| Compound | Symmetry | Theory | Debye temperature from elastic constants [K] |
|---|---|---|---|
| titanium gold carbide (Ti2AuC) | #160 | DFT-PBEsol | 320.6 |
| intermetallic Nb5Pt | #65 | DFT-PBEsol | 344.6 |